Calculated properties

[r2SCAN+rVV10//rev-vdW-DF2] CH3C + O → CH2C + OH reaction with all species adsorbed on Ru(10-15) (remark: the same calculation in rev-vdW-DF2 missed its lab check): activation barrier from reactants adsorbed at infinite separation = 1.20 eV
[rev-vdW-DF2] the reaction Al(CH3)3F* + MoOF3* → Al(CH3)2F* + MoO(CH3)F3* on Mo(110) (remark: this method missed its lab check; a lower minimum lies just before the saddle; only an estimate, as no saddle converged; further bonds break past the saddle): activation barrier from reactants adsorbed at infinite separation = 0.31 eV